| formula | symmetry | system | theory | remark | surface energy per unit area [J/m²] | measured |
|---|---|---|---|---|---|---|
| (10-11)-oriented BaCd2Sb2 surface | P-3m1 | 7.3 Å film | PET-OMat-S (machine-learned potential) | - | 0.22 | - |
| (010)-oriented WMo surface | Cmme | 4.4 Å film | r2SCAN meta-GGA | doubtful: it includes the strain energy of another functional's geometry | 3.13 | - |
| (010)-oriented ZrTi5N6 surface | C2/m | 9.2 Å film | DFT-LDA | doubtful: it includes the strain energy of another functional's geometry | 3.17 | - |
| niobium metal (Nb) | - | (001) slab, 6.6 Å film | r2SCAN meta-GGA | doubtful: it includes the strain energy of another functional's geometry | 2.70 | Nb (Im-3m): mean surface energy 2.1 J/m² (high temperature, printed temperature unit doubtful) |
| (010)-oriented monoclinic caustic soda surface | - | 5.1 Å film | revPBE | doubtful: it includes the strain energy of another functional's geometry | 0.36 | - |
| (11-20)-oriented BeZn3S3Se surface | R3m | 9.4 Å film | PET-MAD-S 1.6 (machine-learned potential) | - | 0.41 | - |
| yttrium monophosphide (YP) | Fm-3m | (001) slab, 14.0 Å film | DFT (PBEsol) | - | 0.85 | - |
| (11-20)-oriented LiGeSi surface | R3m | 11.6 Å film | r2SCAN+D3(BJ)-ATM | doubtful: it includes the strain energy of another functional's geometry | 1.09 | - |
| Au | Fm-3m | (110) surface, 4.3 Å film | PET-OMat-S (machine-learned potential) | - | 0.92 | Au (Fm-3m): mean surface energy 1.4 J/m² (solid-vapor) |
| (101)-oriented alpha-tungsten silicide surface | - | 12.0 Å film | DFT-LDA | doubtful: it includes the strain energy of another functional's geometry | 2.49 | - |
| (110)-oriented HfZrCrN3 surface | I4mm | 4.5 Å film | PET-OMat-S (machine-learned potential) | - | 1.04 | - |
| (11-20)-oriented Ge3SSeTe surface | P3m1 | 9.9 Å film | MACE-MPA-0 (machine-learned potential) | - | 0.19 | - |
| (010)-oriented SnSiO4 surface | Cmmm | 9.8 Å film | DFT (PBE) | - | 1.14 | - |
| (010)-oriented TiPtSi2 surface | Pmn21 | 11.2 Å film | DFT (PBEsol) | - | 1.76 | - |
| (0001)-oriented α-quartz germanium oxide surface | P3221 | 9.5 Å film | r2SCAN meta-GGA | doubtful: it includes the strain energy of another functional's geometry | 0.84 | - |
| (11-20)-oriented RuIr surface | P-6m2 | 8.2 Å film | rVV10 | doubtful: it includes the strain energy of another functional's geometry | 3.43 | - |